Computed values

| Formula | Symmetry | Case | Method | V vacancy migration barrier from a machine-learned potential [eV] |
|---|---|---|---|---|
| V6ReSi | #200 | ion: V, by: vacancy, directions: 1 | a learned potential (on structures that it relaxed and DFT didn't) | 1.26 |